Computed values

DFT (LDA) gives the (11-20) facet of ZnCdMg2O4 (P3m1) (8.2 Å film) a calculated minimum direct energy gap of 1.619 eV.

PBE0 gives Tl3AsSe2S (Cm) a calculated band gap E_g of 1.83 eV.

DFT (PBE) predicts that the (001) facet of Nb2TaC3 (Immm) (19.0 Å film) has a work function Φ of 3.83 eV.

DFT (r2SCAN) gives Sn_Sb in In3As2Sb (P3m1) (1 in 4) (remark: doubtful: the moment doesn't fit the electron count, so bands are partly filled on this k-mesh) a total spin moment per cell of 0.666 Bohr magnetons and a largest single-site spin moment (m_max) of 0.140 Bohr magnetons.

DFT (PBE) gives a (0001) surface slab of Co2Fe (about 12 Å thick ({111} on the underlying cubic axes), with Pd for the outermost Co) a vertical distance between the top and bottom atoms of 10.68 Å and a minimum distance d_min from a substitution site to any atom in the rest of the slab of 2.668 Å.

DFT (LDA) predicts that the (11-20) facet of CoIr (R-3m) (5.2 Å film) has a density of states within about 0.2 eV of the Fermi energy of 1.493 states/eV per atom, a spin polarization P close to the Fermi level of -23.52 % and a largest single-site spin moment (m_max) of 1.478 Bohr magnetons.

PBE0@PBE gives the (010) facet of AlGaAs2 (Pmc21) (20.8 Å film) an IP of 5.81 eV.

AM05 gives neutral Va_Se in Cd2Mg2SeTe3 (Pmmm) (32-atom cell, from the pure elements) (remark: doubtful: it includes the strain energy of another functional's geometry) a formation enthalpy of 2.43 eV.

SevenNet-l3i5 (machine-learned potential) predicts that Li4BaSe2I2 (P4/mmm) has a bulk modulus B_0 of 20 GPa.

Experiment gives ZnS (zincblende, F-43m) an electron affinity of 3.9 eV. hybrid DFT (HSE06) predicts that the (11-20) facet of 9R-ZnS (R3m) (5.8 Å film) has an E_vac − E_CBM of 3.08 eV.

SevenNet-l3i5+D3(BJ) (machine-learned potential) gives AlGa4Sb5 (R3m) a bulk modulus B_0 of 44 GPa.

DFT (PBEsol) gives a two-dimensional crystal of BiSbSeTe2 (remark: doubtful) an E_vac − E_CBM of 4.94 eV.

DFT (PBE) gives the (100) facet of C49 TiSi2 (7.1 Å film) a surface energy per unit area of 1.96 J m-2.

DFT (PBEsol) gives Zn substituting for Si (next to 2 Co and 2 Ni) in CoNi2Si6 (Immm) (1 in 24) a ΔE_sub of 0.57 eV.

DFT (PBEsol) gives the (110) facet of CdAuSb (F-43m) (11.8 Å film) a density of states within about 0.2 eV of the Fermi energy of 0.356 states/eV per atom.

DFT (PBEsol) predicts that neutral Va_Sn in SnGeO4 (Pmn21) (24-atom cell) has a total spin moment per cell of 4.001 Bohr magnetons and a largest single-site spin moment (m_max) of 0.564 Bohr magnetons.

DFT (r2SCAN) predicts that neutral Va_Pd in CeMg2Si2-type Pd2BaAs2 (30-atom cell, from the pure elements) has a formation enthalpy of 0.79 eV.

DFT (PBEsol) gives the (010) surface of PtPd2Ni3Si3 (Amm2) (10.5 Å film) a work function Φ of 4.85 eV.

DFT (PBE) gives the (100) facet of Al2Mg (Cmcm) (8.3 Å film) a work function Φ of 4.06 eV.

r2SCAN+D3(BJ)-ATM gives the (010) facet of LiNa5C6 (Imm2) (12.1 Å film) an E_vac − E_CBM of 1.17 eV.

DFT (LDA) gives Ge4Se3S (R3m) (remark: doubtful: it includes the strain energy of another functional's geometry) a formation energy referenced to the R3m phases of GeSe and GeS of 5.226 meV per atom.

DFT (PBEsol) gives Pb_Ga in CuAu-type GaInAs2 (1 in 8) (remark: doubtful) a ΔE_sub of 1.31 eV.

DFT (r2SCAN) gives neutral Va_Cd (site 4 of 6) in Cd6SSe5 (Cm) (24-atom cell) (remark: doubtful: the moment doesn't fit the electron count, so bands are partly filled on this k-mesh) a total spin moment per cell of 1.489 Bohr magnetons and a largest single-site spin moment (m_max) of 0.242 Bohr magnetons.

Experiment gives HfO2 (phase not stated) a band gap of 5.8 eV (approximate). DFT (LDA) predicts that HfO2 (Pca21) has a calculated band gap E_g of 4.09 eV.

DFT (PBEsol) gives the (001) facet of PbF2 (P212121) (16.1 Å film) a surface energy per unit area of 0.32 J m-2.

DFT (r2SCAN) gives Ge_As in Nb2CAs MAX phase (1 in 8) a ΔE_sub of 0.59 eV.

Experimentally, Ag (Fm-3m) has a shear modulus of 30.3 GPa (293 K, isotropic aggregate), a Young's modulus of 76 GPa (fcc, 293 K), a C11 of 124 GPa (fcc, 298 K), a C12 of 90.7 GPa (fcc, single crystal, 298 K, adiabatic) and a C44 of 46.1 GPa (A1, single crystal, 298 K, adiabatic). DFT (PBEsol) predicts that Ag has a density of states within about 0.4 eV of the Fermi energy of 0.277 states/eV per atom, a G_H of 35.59 GPa, an aggregate Young's modulus Y (VRH) of 97.11 GPa, a single-crystal elastic constant C11 of 144.6 GPa, a single-crystal elastic constant C12 of 106.6 GPa and a single-crystal elastic constant C44 of 54.09 GPa.

r2SCAN+D3(BJ) predicts that Sn3HfSe2S6 (C2/m) has a mean separation ⟨d⟩ between tin and its 6 closest neighbors of 2.603 Å and a mean separation ⟨d⟩ between hafnium and its 6 closest neighbors of 2.604 Å.

DFT (PBEsol) predicts that Rb2PtCl4 (P4/mmm) has a calculated largest energy gap near the Fermi level of 1.950 eV and a calculated energy gap between occupied and unoccupied states of 1.950 eV.

DFT (PBE) gives the (101) surface of L10 AuAg (P4/mmm) (14.4 Å film) a calculated band gap E_g of 0.00 eV.

DFT (PBEsol) predicts that the (100) facet of CoSb2O6 (P42/mnm) (7.0 Å film) has a work function Φ of 6.23 eV.

WC gives a sheet of AlNbAs2Br2 (Pm) (1 layer) (remark: doubtful: it includes the strain energy of another functional's geometry) an E_f of -0.43 eV/atom.